Simulation summary

Crystal  Symmetry  Case  Method  Result
WTi3Si2Ge2  Pm  -3.6% biaxial strain in the (001) plane  DFT-r2SCAN  energy difference ΔE with respect to the unstrained lattice 31.29 meV/atom; average in-plane normal stress (+ tensile, − compressive) -9.599 GPa
Al2Ga2N3Sb  #6  biaxially strained by -2.25% in the (001) plane, cell otherwise fixed  DFT (LDA)  theoretical energy band gap 0.0 eV
In2Ni2Sc  #129  -  DFT-PBE  mean atomic volume 19 Å³ per atom
Pd2Ni6Ge7Si  Pm  -1% biaxial strain in the (001) plane  AM05  electronic density of states near the Fermi level (within about 0.4 eV) 0.321 states/eV per atom